Calculated properties

Task: estimate the MS1 result for tetragonal SrCaZnN2 in I4mm, tetragonal.
Answer: computed band gap 1.1 eV

Q: What does r2SCAN+D3(BJ)-ATM give for CsOsF6 in R-3?
A: The computed band gap is 2.1 eV.

Task: estimate the HSE06 result for monoclinic Ti2RuSi2 in C2/m, monoclinic.
Answer: computed band gap 0.0 eV

Task: estimate the SCAN result for monoclinic NaLi2TaSSe3 in Cm, monoclinic.
Answer: computed band gap 3.0 eV